DFT results

| compound | functional | energy change from the start [eV] |
|---|---|---|
| Si: the Si(001) surface with 1 P and 1 H added, structure 467908 | DFT-r2SCAN | -2.39 |
| AlN: AlN with 2 Ge added, and 2 Al and 1 N removed, in charge state +1, structure 05bc81 | PBEsol | -1.16 |
| HfO2: monoclinic HfO2 with 3 C and 1 Ti added, and 1 Hf and 1 O removed, in charge state +2, structure 34c0c7 | PBEsol | 0.35 |
| SiO2: α-quartz with 2 C, 1 O and 2 H added, structure edc1cc | DFT-r2SCAN | -0.50 |
| CdTe: CdTe with 1 As and 3 Se added, and 3 Te removed, in charge state +1, structure c72f95 | PBEsol | 0.15 |
| MoS2: monolayer MoS2 with 1 Mo and 2 S removed, structure e1d464 | DFT-r2SCAN | -1.02 |
| InSe: monolayer InSe with 3 S added and 1 Se removed, structure 93ef5d | DFT-r2SCAN | 0.17 |
| SiC: 4H-SiC with 3 N added and 1 C removed, structure 1f2977 | PBEsol | -0.90 |